Within RPBE//rev-vdW-DF2, Ru(tmm) adsorbed on Ru(10-15) (tmm: trimethylenemethane) (remark: the same calculation in rev-vdW-DF2 missed its lab check) is found to have a formation energy relative to Ru(s), CH4(g) and H2(g) of 3.79 eV.
Within HSE06 on r2SCAN geometries, an O atom (bonded to 2 In and 1 Ga; 3.56 Å from the defect) at an O vacancy (charge +2; the missing O was bonded to 2 In, 1 Ga and 1 Zn; nearest metals Ga at 2.1 Å, Zn at 2.4 Å, In at 2.4 Å, In at 2.6 Å and Ga at 3.2 Å) in In-Ga-Zn oxide (amorphous, 2:1:2 metal atomic ratio) (remark: such values missed their lab check; a learned potential made the glass) is found to have a nuclear quadrupole coupling constant C_Q of ¹⁷O of 6.47 MHz.
Within ωB97M-V//ωB97X-D3(BJ), the dissociative (e,2e) ionization of gas-phase InCl2(AsH3) to AsH3⁺ and neutral InCl2 (remark: not checked against measurements) is found to have a 0 K thermochemical threshold energy of 10.06 eV.
Within rev-vdW-DF2, interstitial H inside the layer in free-standing monolayer InSe is found to have a thermodynamically stable charge state with the Fermi level at mid-gap of 1 e.
Within HISS, an interstitial Au atom (Au_i) in corundum (Al2O3) (N↑ − N↓ equivalent to 0 μB at q = +3 and 1 μB at q = +2, higher-lying local minimum at q = +2) (remark: the same atoms are lower as another defect) is found to have an offset ΔQ of the potential energy curve minima for charge states +3 and +2 of 4.48 amu^½ Å and a largest single-atom relaxation between charge states +3 and +2 of 0.63 angstrom.
S at the coincidence interface of Ir(111) with Ti-terminated TiN(111) (one solute atom per 1.02 nm², matched at 16:13 surface cells, rotated by 13.9°, TiN strained by 0.8% and 0.8%) was studied in DFT (PBEsol) (remark: the same calculation in r2SCAN missed its lab check; an idealized interface, with no sites tried inside the TiN; the conductor would break within itself first), where its effect of solute on work of separation, per solute atom, Rice-Wang (positive = cohesion-enhancing, negative = embrittling), Ir-side fracture surface carrying the solute equals -3.81 eV.
Within transition-state theory on optB88-vdW//r2SCAN+rVV10, the reaction O-H* + MoO2Cl2 → O-MoO2Cl* + HCl at a full inhibitor layer of butyl(dimethylamino)dimethylsilane (bound by SiMe2(nBu)(NMe2) + H* → SiC6H15* + C2H7N; 2.1 per nm²), less one molecule per cell, on non-crystalline SiO2 with 4.1 surface OH groups per square nanometer (1.45 nm² supercell, gas pressure 10 Pa) (remark: not checked against measurements; one patch of a glass that a learned potential made; the slab has a lower form; with estimated vibrations) is found to have an activation energy of the reaction from the adsorbed state, from the local Arrhenius slope at 400 °C of 0.61 eV, a common logarithm of the forward reaction rate coefficient (per second, from the adsorbed state) at 400 °C of 7.3, a common logarithm of the rate coefficient for the reverse process (per second) at 400 °C of 8.9, an Arrhenius activation energy for product desorption into the gas phase at 400 °C of 0.41 eV, a lg(k_des/s⁻¹) for gaseous product desorption, T = 400 °C of 12.5 and a base-10 logarithm of the reactive sticking coefficient, 400 °C of -4.7.
Within r2SCAN meta-GGA, an In atom (bonded to 5 O; 2.97 Å from the defect) at an O vacancy (charge +2; the missing O was bonded to 1 Ga and 2 Zn; nearest metals Ga at 2.5 Å, Zn at 2.8 Å, Zn at 2.9 Å, In at 3.0 Å and Ga at 3.7 Å) in amorphous InGaZnO4 of low density (4.75 g/cm³) (remark: such values missed their lab check, which had only other elements; a learned potential made the glass) is found to have a ¹¹⁵In C_Q of -182 MHz and an asymmetry η_Q of the quadrupole coupling tensor of 0.74.
Within CCSD(T)//ωB97X-D3(BJ), gas-phase dissociative attachment (e + Sc(OH)2 → OH⁻ + Sc(OH)) (remark: not checked against measurements) is found to have a 0 K thermochemical threshold energy of 3.36 eV.
a free-standing HfO2 slab (parent phase: polar orthorhombic Pca21, orientation: (111), cation layers: 3) (polar axis along c, 4 H2O adsorbed on each surface per 45 Å² cell) was studied in LDA on r2SCAN+rVV10 geometries (remark: not checked against measurements), where its relative energy of the parent bulk polymorph, referenced to bulk monoclinic P21/c equals 48.6 meV per cation.
Ge on Si's site next to N on Si's site in diamond cubic Si (Fd-3m) (charge +1, C3v symmetry) was studied in RPBE at r2SCAN's lattice (remark: may depend on the cell's size and k-points), where its average distance between the defect N atom and 3 neighboring Si atoms equals 1.968 angstrom.
Within r2SCAN meta-GGA, hexagonal wurtzite ZnO having Li on 8.33% of its cation sites and compensating vacancies on 4.17% of its O sites (fully relaxed, single Zn44Li4O46 SQS, single domain) (remark: not checked against measurements) is found to have a stress-form piezoelectric constant (e33) of 1.25 C m⁻², a stress-form piezoelectric constant (e31) of -0.54 C m⁻², a stress-form piezoelectric constant (e15) of -0.45 C m⁻² and a clamped-film piezoelectric coefficient e31,f of -1.17 C m⁻².
The reaction [C4H9S]* + Ru(EtCp)2 → EtCp* + [C4H9S]Ru(EtCp)* (Ru(EtCp)2 = bis(ethylcyclopentadienyl)ruthenium) at a full inhibitor layer of butanethiol (bound by BuSH + OH* → C4H9S* + H2O; 3.0 per nm²), less one molecule per cell, on hydroxylated monoclinic ZrO2(-111), with 4.5 bridging OH per nm² (1.33 nm² cell) was studied in r2SCAN+rVV10 (remark: not checked against measurements; from a constrained structure, not a true saddle), where its ΔE_TS (vs. separated reactants) equals 1.08 eV and its transition-state energy relative to the adsorbed state equals 2.14 eV.
One impact of a neutral 25 eV H atom on single layer of MoS2 (incident at 90° to the surface plane, undeflected path 1.44 Å from one S and 1.89 Å from a second, both in the topmost layer, target temperature 0 K, depth increasing inward from the highest host atom) was studied in r2SCAN molecular dynamics (remark: one trajectory, not a mean), where its E_kin of the projectile at 5.6 fs equals 24.42 eV, its E_kin of the projectile at 6.1 fs equals 24.45 eV, its E_kin of the projectile at 7.4 fs equals 24.63 eV, its E_kin of the projectile at 9.3 fs equals 24.96 eV, its E_kin of the projectile at 10.2 fs equals 25.11 eV and its E_kin of the projectile at 12 fs equals 25.00 eV.
gaseous Ni(CO)3(PMe3) (name: tricarbonyl(trimethylphosphine)nickel) was studied in ωB97M-V//ωB97X-D3(BJ) (remark: not checked against measurements; the double hybrid and the other functionals disagree; the ion is at best metastable; a dipole-bound anion wouldn't show in this basis), where its EA_ad equals -0.56 eV.
the reaction Mo((CH3)3CN)2(N(CH3)2)2* → Mo((CH3)3CN)2(CH3NCH2)(N(CH3)2)* + H* on Mo(110) precovered with 1.1 (CH3)3CN per nm² (1.75 nm² cell) was studied in rev-vdW-DF2 (remark: this method missed its lab check on clean surfaces' barriers), where its transition-state energy relative to the gas-phase reactant equals -3.88 eV and its transition-state energy relative to that on the clean surface, both referenced to the gas phase equals 0.39 eV.